Simulation summary

DFT (LDA) gives C substituting for N (next to 1 Ti and 5 Zr) in Zr3TiN4 (P4/mmm) (1 in 16) a density of states within about 0.4 eV of the Fermi level of 0.365 states/eV per atom.

DFT-PBE predicts that trigonal GaIn$_3$As$_2$Sb$_2$ (P3m1, #156) has a theoretical band gap of 0.00 eV.

DFT-PBEsol predicts that MnSnO3 (R32) (remark: not the ground state) has a net moment of 0.99 μB per atom.

DFT-r2SCAN predicts that Zn substituting for Al (10-fold site) in orthorhombic Al$_{11}$La$_3$ (Immm, #71) (with 4.55% zinc) has a lattice constant a of 4.419 Å, a lattice constant b of 10.13 Å, a lattice constant c of 13.05 Å, a mean distance from the doped site to its 10 nearest neighbours of 2.925 Å and a change in volume per atom of -0.349 %.

DFT-r2SCAN predicts that the (010) surface of CSi7 (Cm) (9.1 Å film) has a theoretical band gap of 0.00 eV.

DFT-PBEsol predicts that tetragonal GaTh$_2$ (I4/mcm, #140) has a theoretical band gap of 0.00 eV.

DFT-r2SCAN gives a (100) slab of NbAsP (thickness ≈ 8 Å, indices referred to the ordered cell, Ge substituted for the outermost As) a theoretical band gap of 0.00 eV.

DFT-PBE gives a (010)-oriented monoclinic Al$_2$In$_3$As$_4$Sb surface (Cm, #8) (6.4 Å thin film) a theoretical smallest direct gap of 0.660 eV.

DFT-r2SCAN gives As substituting for Si (next to 2 Ge, 4 Si, 3 Ti and 3 W) in W3Ti5Si6Ge2 (Pmm2) (16.7% As) a density of states within about 0.4 eV of the Fermi level of 0.460 states/eV per atom.

PBE+D3 predicts that the (110) surface of AlN (F-43m) (7.7 Å film) has an ionization potential of 5.53 eV. In experiments on AlN (P63mc), the ionisation energy is 9.5 eV (air-exposed epitaxial film, unchanged after sputter and anneal, synchrotron ARUPS).

HSE06+D3(BJ) gives orthorhombic LaSO (Cmce, #64) a theoretical smallest direct gap of 3.176 eV.

DFT-PBE gives a (010)-oriented monoclinic ordered GeS$_{0.5}$Te$_{0.5}$ surface (Cm, #8) (6.0 Å thin film) an electron affinity of 4.19 eV.

PET-OMat-S (machine-learned potential) gives a (11-20)-oriented trigonal MgSiAs$_2$ surface (P3m1, #156) (10.1 Å thin film) a surface energy of 0.25 J/m².

DFT-PBE gives a (001)-oriented cubic Hg surface (Im-3m, #229) (9.4 Å thin film) a surface energy of 0.09 J/m².

DFT-PBE gives a (111)-oriented Nb surface (8.5 Å thin film) a work function of 3.89 eV. Experiment gives it a work function of 4.36 eV (bcc, single crystal, (111) face).

HSE06@PBE predicts that a (100)-oriented monoclinic SnHfO$_4$ surface (C2/m, #12) (10.5 Å thin film) has an ionization potential of 7.31 eV.